{"formula": "Mg2Hf3TiO10", "sg": "Cm", "xc": "SevenNet-0 (machine-learned potential)", "ΔEf [eV per atom]": -3.27}
{"formula": "ScPdGa", "sg": "Pnma", "case": "(001) surface, 3.7 Å film", "xc": "LDA", "remark": "doubtful: it includes the strain energy of another functional's geometry", "specific surface energy [J m⁻²]": 2.07}
{"formula": "FeAl6", "sg": "Cmcm, No. 63", "xc": "HSE12", "average DOS within approximately ±0.4 eV of the Fermi level [states/eV per atom]": 0.226}
{"formula": "ordered Sn0.5Si3Ge1.5C2", "sg": "Cm, No. 8", "case": "neutral silicon monovacancy (site 3 of 6), calculated in a cell of 42 atoms", "xc": "LDA", "average DOS within approximately ±0.4 eV of the Fermi level [states/eV per atom]": 0.159}
{"formula": "K4Ta3BiO12", "sg": "Im-3m, No. 229", "case": "titanium replacing tantalum, on 1 of 6 sublattice sites", "xc": "BEEF-vdW", "remark": "doubtful", "M_tot per cell [Bohr magnetons]": 0.000, "largest atomic spin magnetic moment [Bohr magnetons]": 0.001}
{"formula": "ordered PtS0.5SeTe0.5", "sg": "P2_1, No. 4", "xc": "r2SCAN", "reciprocal of the direction-averaged inverse hole effective mass [mₑ]": 0.729}
{"formula": "ordered SnS0.2Te0.8", "sg": "R-3m, No. 166", "case": "(11-20)-oriented surface, 8.8 Å thin film", "xc": "HSE06", "ionization potential [eV]": 4.70}
{"formula": "Sc2InN3", "sg": "Cmcm", "case": "(001) surface, 9.1 Å film", "xc": "HSE06", "calculated band gap [eV]": 2.54}
{"formula": "In6Al7", "sg": "R-3m, No. 166", "case": "lead replacing indium (16-fold site), on 1 of 24 sublattice sites", "xc": "PBEsol", "remark": "doubtful", "average DOS within approximately ±0.4 eV of the Fermi level [states/eV per atom]": 0.423}
{"formula": "ilmenite lithium niobate", "case": "zinc replacing niobium, 25% Zn-doped", "xc": "TASK", "M_tot per cell [Bohr magnetons]": 3, "largest atomic spin magnetic moment [Bohr magnetons]": 0.822}
{"formula": "LiLa2FeO6", "sg": "R-3, No. 148", "case": "sulfur replacing oxygen, on 1 of 24 sublattice sites", "xc": "r2SCAN+rVV10", "remark": "not the ground state; doubtful: it includes the strain energy of another functional's geometry", "substitutional energy [eV]": 3.88}
{"formula": "ordered InSe0.5S0.5", "sg": "P6_3mc, No. 186", "case": "2D sheet, 2L", "xc": "r2SCAN+D3(BJ)", "reciprocal of the direction-averaged inverse hole effective mass [mₑ]": 4.992}